Simulation summary

perovskite BaZrO3 with 2 In for Zr and 1 O vacancy in 8 formula units, lowest arrangement found, stress-free, space group Pmm2, pseudocubic axes a ≤ b ≤ c / PBEsol on r²SCAN+rVV10 geometries (remark: not checked against measurements; its symmetry isn't settled) / average BEC of In along a 3.83 e / mean Born charge of indium in the b direction 3.83 e / mean indium Born dynamical charge along c 2.27 e / average BEC of O along a -2.81 e / mean Born charge of oxygen in the b direction -2.82 e / mean oxygen Born dynamical charge along c -2.74 e